Ruddlesden-Popper Ba5Sn4O13, stress-free by PBEsol (remark: not checked against measurements) -> energy relative to 4 perovskite BaSnO3 + 1 rock-salt BaO -509.9 meV per formula unit